* alpha-alumina (R3̄c), complex formed by a Ca dopant on an Al site and a Hf dopant on an Al site, charge +2, spin 1, about C1 symmetry, nucleus: O with 3 Al at 1.87 to 1.94 Å, 1 O at 2.13 Å and 1 Ca at 2.14 Å, 5.83 Å from the atom with the most spin: HSE06 oxygen-17 hyperfine interaction tensor eigenvalue closest to zero 2.31 MHz, oxygen-17 hyperfine interaction tensor eigenvalue with the middle absolute value 2.48 MHz, ¹⁷O HFC principal value Aii (greatest in magnitude) -108 MHz, core contribution to the ¹⁷O Fermi contact term 30.6 MHz
* HfZrO₄ (HZO) (Pc), complex formed by a Si dopant on a Hf site and interstitial O, polar orthorhombic phase, Hf and Zr in alternate (001) planes, charge -1, spin 1/2, about C1 symmetry, nucleus: O with 1 Si at 1.75 Å, 1 O at 1.98 Å and 2 Zr at 2.14 to 2.29 Å, part of the defect and with the most spin: HSE06 (remark: this charge is never the stable one) oxygen-17 hyperfine interaction tensor eigenvalue closest to zero 6.71 MHz, oxygen-17 hyperfine interaction tensor eigenvalue with the middle absolute value 8.54 MHz, ¹⁷O HFC principal value Aii (greatest in magnitude) -238 MHz, core contribution to the ¹⁷O Fermi contact term 70.5 MHz
* baddeleyite-type hafnium oxide, Ir dopant on a Hf site, charge -2, spin 1/2, about C1 symmetry, nucleus: O with 3 Hf at 2.04 to 2.13 Å, 3.03 Å from the atom with the most spin: HSE06 (remark: this charge is never the stable one) oxygen-17 hyperfine interaction tensor eigenvalue closest to zero -3.78 MHz, oxygen-17 hyperfine interaction tensor eigenvalue with the middle absolute value -3.85 MHz, ¹⁷O HFC principal value Aii (greatest in magnitude) -7.66 MHz, core contribution to the ¹⁷O Fermi contact term 0.73 MHz
* monoclinic ZrO2 (P21/c), Cl on O's site next to N on O's site, charge +3, spin 1/2, on the O site with 3 Zr at a mean 2.09 Å and the O site with 3 Zr at a mean 2.09 Å, about C1 symmetry, nucleus: O with 1 N at 1.37 Å and 3 Zr at 2.26 to 2.29 Å, 1.37 Å from the atom with the most spin: HSE06 oxygen-17 hyperfine interaction tensor eigenvalue closest to zero 8.57 MHz, oxygen-17 hyperfine interaction tensor eigenvalue with the middle absolute value 12.3 MHz, ¹⁷O HFC principal value Aii (greatest in magnitude) -62.0 MHz, core contribution to the ¹⁷O Fermi contact term 18.2 MHz